gas-phase dissociation Y(vinyl)3⁻ → Y(vinyl)2⁻ + C2H3
functional: ωB97M-V//ωB97X-D3(BJ)
remark: not checked against measurements
dissociation energy D_0: 3.10 eV

the reaction PtF6(g) + 1/2 B2H6(g) → Pt(s) + BF3(g) + 3 HF(g)
functional: r2SCAN+rVV10//rev-vdW-DF2
remark: this method missed its lab check, putting depositions too far uphill
electronic energy of reaction: -12.00 eV
ΔG_rxn (200 °C, each gas at 1 bar): -13.56 eV
ΔG_rxn (300 °C, each gas at 1 bar): -13.89 eV
ΔG_rxn (400 °C, each gas at 1 bar): -14.22 eV

PtCl₂(CO)₂ adsorbed on Si-terminated PtSi(011) (b < a < c) precovered with 5.7 Cl nm⁻², slab area 1.58 × 10⁻¹⁴ cm² per cell
functional: RPBE//rev-vdW-DF2
remark: the same calculation in rev-vdW-DF2 missed its lab check on clean surfaces; a pose with a barely broken bond is lower; an adsorbed state may be short-lived; it may split as it lands; the clean surface was searched harder than the layer; it binds differently on the clean surface
weakening of adsorption relative to the clean surface (positive if weaker): 0.35 eV

hydroxylated (001) surface of monoclinic HfO₂ with 7.6 bridging OH groups per nm², band of the O-H stretch of hydrogen-bonded OH bonded to two Hf (the 2nd highest in wavenumber of 3 such; one mode per cell) at the reacting site before the step O-H* + (O)2HfCl2* → (O)3HfCl* + HCl (earlier: HfCl4 binds at O-H and loses Cl as HCl, then the grafted group loses Cl as HCl to another O-H; one surface proton had also moved), computational cell 1.1 nm² in area
functional: rev-vdW-DF2
remark: such values missed their lab check in r2SCAN+rVV10
harmonic vibrational frequency: 3139 1/cm